Calculated properties

compound & symmetry & theory & remark & theoretical optical gap E$_{opt}$ from G_0W_0 plus the Bethe-Salpeter equation [eV] & G0W0-BSE energy of the first direct exciton [eV] \\
\hline
barium calcium phosphide Ba$_2$CaP$_2$ & Cmcm & G0W0 with the Wannier-Mott model (from r2SCAN) & with the binding by the Wannier-Mott model & 1.59 & 1.59 \\